Simulation summary

At the HSE06 + spin-orbit coupling level, the ZnS1−xTex (x = 0.125)–ZnS1−xSex (x = 0.375) heterointerface, (001) orientation, at the in-plane lattice constant of Zn0.9375Cd0.0625S shows a conduction band offset Ec(ZnS0.625Se0.375) − Ec(ZnS0.875Te0.125) of 0.00834 eV, a valence band offset Ev(ZnS0.875Te0.125) − Ev(ZnS0.625Se0.375) of 0.225 eV, a theoretical energy gap of ZnS0.875Te0.125 of 2.63 eV and a theoretical energy gap of ZnS0.625Se0.375 of 2.87 eV.

According to r2SCAN+rVV10 with HSE06 band edges, Imma BaAg2(011) on I41/amd YVO4(100) (remark: this method failed a lab check: a barrier's change between two metals on one substrate) has a Schottky barrier Φn of 0.290 eV and a Schottky barrier Φp of 4.16 eV.

According to r²SCAN, the Pt2Ge/silicon (111) interface has an energy per unit interface area of -1.56 J m⁻².

According to dielectric-dependent PBE0, a-AlO0.6N0.6/gallium nitride (remark: a learned potential made the glass) has a theoretical band gap of the dielectric of 4.70 eV.

At the r2SCAN+rVV10 level, P-4m2 CdZnTe2(100) [zincblende (110)] on Pnma NdRhO3(100) shows a work of separation per unit area of 0.997 J m⁻², a shortest film–substrate distance of 1.93 angstrom and an interfacial dipole of 0.210 eV.

At the r2SCAN+rVV10 level, lead fluoride (111)/Bi2Se3O10 (100) shows a work of separation per unit area of 0.364 J m⁻², a shortest film–substrate distance of 2.09 angstrom and an interfacial dipole of -0.776 eV.

At the r2SCAN+rVV10 with HSE06 band edges level, antimony (0001) on rock salt-structured sodium fluoride (001) shows a Schottky barrier Φn of 4.59 eV.

According to r2SCAN+rVV10, cubic carbon (100)/barium stannate (100) has a work of separation per unit area of 3.35 J m⁻² and a shortest film–substrate distance of 1.42 angstrom.